DFT results

HSE gives the C(O)-Al(Zr) associate in m-zirconium oxide (charge +2, spin 1/2, on the O site with 3 Zr at a mean 2.09 Å, about C1 symmetry, nucleus: Al with 4 O at 1.81 to 1.94 Å and 1 C at 1.94 Å, part of the defect, 1.94 Å from the atom with the most spin) a quadrupole coupling constant C_Q(²⁷Al) of -8.24 MHz, a η_EFG of 0.42, a net spin within the atom's Voronoi cell of 0.034 electrons, a s-orbital spin population in the atom's PAW sphere of 0.011 electrons, a local p-channel spin population (PAW-sphere projection) of 0.015 electrons and an integrated d spin density inside the atomic PAW sphere of 0.007 electrons. PBEsol on HSE06 geometries gives the Na(Al) defect in alpha-aluminium oxide (charge -1, spin 1/2, about C1 symmetry, nucleus: Al with 6 O at 1.81 to 2.04 Å, 1.88 Å from the atom with the most spin) a quadrupole coupling constant C_Q(²⁷Al) of -5.42 MHz and a net spin within the atom's Voronoi cell of -0.003 electrons. DD-PBE0 on HSE06 geometries predicts that the N(i)-B(Al) associate in aluminium nitride (charge 0, spin 1/2, about Cs symmetry, nucleus: Al with 5 N at 1.86 to 2.28 Å, 2.28 Å from the atom with the most spin, mean of 2 alike) has a quadrupole coupling constant C_Q(²⁷Al) of 9.45 MHz and a net spin within the atom's Voronoi cell of 0.018 electrons. PBEsol on HSE06 geometries gives the F(O)-Al(Zr) associate in ordered Hf0.5Zr0.5O2 in No. 7 (polar orthorhombic phase, Hf and Zr in alternate (001) planes, charge -1, spin 1/2, on the O site with 1 Hf and 2 Zr at a mean 2.11 Å, about C1 symmetry, nucleus: Al with 5 O at 1.90 to 1.98 Å and 1 F at 1.93 Å, part of the defect, 3.95 Å from the atom with the most spin) a quadrupole coupling constant C_Q(²⁷Al) of 4.29 MHz and a net spin within the atom's Voronoi cell of 0.001 electrons. PBEsol on HSE06 geometries predicts that the W(Hf)-Al(Hf) associate in m-hafnium dioxide (charge -1, spin 1, about C1 symmetry, nucleus: Al with 6 O at 1.85 to 2.12 Å, part of the defect, 3.35 Å from the atom with the most spin) (remark: the sign means little, as η is near 1) has a quadrupole coupling constant C_Q(²⁷Al) of 2.53 MHz. HSE predicts that the Li(Ga)-Al(Ga) associate in beta-gallia in No. 12 (charge -1, spin 1/2, on the Ga site with 4 O at a mean 1.84 Å and the Ga site with 6 O at a mean 2.00 Å, about C1 symmetry, nucleus: Al with 6 O at 1.78 to 2.05 Å, part of the defect, 4.31 Å from the atom with the most spin) has a quadrupole coupling constant C_Q(²⁷Al) of -7.83 MHz, a η_EFG of 0.46 and a net spin within the atom's Voronoi cell of 0.000 electrons. DD-PBE0 on HSE06 geometries predicts that the V(O)-Al(La) associate in hexagonal lanthanum(III) oxide in No. 164 (charge -1, spin 1/2, on the O site with 4 La at a mean 2.39 Å, about Cs symmetry, nucleus: Al with 3 O at 1.84 to 1.86 Å, part of the defect, 3.93 Å from the atom with the most spin) has a quadrupole coupling constant C_Q(²⁷Al) of 8.32 MHz and a net spin within the atom's Voronoi cell of 0.003 electrons. PBEsol on HSE06 geometries gives the N(B)-Al(B) associate in hexagonal boron nitride (at the measured lattice, charge +1, spin 1/2, about C1 symmetry, nucleus: Al with 4 N at 1.74 to 2.04 Å, part of the defect, 2.75 Å from the atom with the most spin) (remark: the sign means little, as η is near 1) a quadrupole coupling constant C_Q(²⁷Al) of 13.0 MHz.